First-principles data

Compound & Space group & System & Functional & Result \\
\hline
Ti$_{4}$RuAg (110) surface & P4/mmm, #123 & 8.5 Å thick film & mBEEF & average DOS within approximately ±0.2 eV of the Fermi level 0.993 states/eV per atom \\
ScPbIO$_{6}$ (11$\bar{2}$0) surface & P312, #149 & 8.1 Å thick film & mBEEF & IP 7.62 eV \\